First-principles data

## rhombohedral Pt3AuSb8 (R-3)
PET-OMat-S (machine-learned potential) results
bulk modulus B0: 97 GPa

## rhombohedral K3Au3As2 (R-3m)
PET-OMat-S (machine-learned potential) results
bulk modulus B0: 19 GPa

## orthorhombic Zr3N2 (Immm)
PET-OMat-S (machine-learned potential) results
bulk modulus B0: 174 GPa

## trigonal TiZrO (P3m1)
MACE-MPA-0 (machine-learned potential) results
bulk modulus B0: 186 GPa

## monoclinic Hf2Fe2Cu (C2/c)
PET-OMat-S (machine-learned potential) results
bulk modulus B0: 149 GPa

## trigonal TaWMo2C4 (P3m1)
PET-OMat-S (machine-learned potential) results
bulk modulus B0: 336 GPa

## Y3RuAu2 (P4/mmm)
GGA-PBEsol results
bulk modulus B0: 106 GPa

## TiV5 (C2/m)
MEAM (force field) results
bulk modulus B0: 149 GPa